Computed values

Ge5Si11 (space group Pm) was studied in DFT-PBE (remark: doubtful: the gap is so narrow that the bands may be inverted), where its hole conductivity effective mass (directional harmonic mean) equals 0.187 mₑ.
Within DFT-PBEsol, TaSb2VO10 (space group Amm2) (under biaxial strain of +1.5% in the (010) plane) (remark: doubtful) is found to have a hole conductivity effective mass (directional harmonic mean) of 5.744 mₑ.
SnMgSiO5 (space group Amm2) was studied in DFT-PBE (remark: doubtful), where its hole conductivity effective mass (directional harmonic mean) equals 2.751 mₑ.
Within DFT-PBE, LiAsSe2 (space group Cc) is found to have a hole conductivity effective mass (directional harmonic mean) of 0.662 mₑ.
Rb2SrBaBr6 (space group P21/c) was studied in DFT-PBE, where its hole conductivity effective mass (directional harmonic mean) equals 1.591 mₑ.
When unstrained MnO (NaCl type, rhombohedrally distorted, R-3m) is measured, the ordered moment is 4.7 μB (for Mn). manganese(II) oxide (space group R-3m) (under biaxial strain of -1.5% in the (0001) plane, other dimensions fixed) was studied in DFT-PBEsol, where its hole conductivity effective mass (directional harmonic mean) equals 0.678 mₑ, its largest single-site spin moment (m_max) equals 4.239 Bohr magnetons, its ΔE vs. the undeformed cell equals 6.613 meV atom⁻¹ and its avg. in-plane stress (+ = tension) equals -6.564 GPa.
Experiment gives Bi2Se3 (R-3m) a hole mass of 0.12 m_e. bismuth selenide (space group Pnma) was studied in DFT (LDA), where its hole conductivity effective mass (directional harmonic mean) equals 0.453 mₑ.
PbAs2S4 (space group Pnma) (4 GPa) was studied in DFT (LDA), where its hole conductivity effective mass (directional harmonic mean) equals 0.615 mₑ.
Within PBE+D3(BJ), SbI3Cl8 (space group P-1) (+1% strain along the [100] axis, no transverse cell relaxation) (remark: doubtful) is found to have a hole conductivity effective mass (directional harmonic mean) of 3.224 mₑ.
Sc2YAlO6 (space group P-6m2) was studied in SCAN (remark: doubtful), where its hole conductivity effective mass (directional harmonic mean) equals 2.951 mₑ.
H4AsF (space group P63mc) was studied in r2SCAN+D4 (remark: doubtful), where its hole conductivity effective mass (directional harmonic mean) equals 4.687 mₑ.
Within DFT (r2SCAN), an ultrathin sheet of MoWS3Se (remark: doubtful) is found to have a hole conductivity effective mass (directional harmonic mean) of 2.663 mₑ.
Within PBEsol+D3(BJ), InBPSb (space group R3m) is found to have a hole conductivity effective mass (directional harmonic mean) of 0.176 mₑ.
Within DFT (r2SCAN), Al2GaBN4 (space group Pmm2) (8 GPa) is found to have a hole conductivity effective mass (directional harmonic mean) of 1.158 mₑ.
Within SCAN, AlGaAsSb (space group P3m1) (under biaxial strain of +1% in the (0001) plane) is found to have a hole conductivity effective mass (directional harmonic mean) of 0.149 mₑ.
Si2GeO6 (space group C222) (under biaxial strain of -1% in the (001) plane) was studied in DFT (r2SCAN) (remark: doubtful), where its hole conductivity effective mass (directional harmonic mean) equals 2.633 mₑ.